First-principles data

rubidium thallium lead bromide RbTl2PbBr5 (Immm, orthorhombic)
functional: r2SCAN+rVV10
ΔE(VB1–VB2): 0.88 eV

Mg-Zn-Al compound MgZnAl4 (Cmc2_1, orthorhombic)
functional: r²SCAN
ε2^inter(3 eV): 7.6
ε2^inter(5 eV): 1.3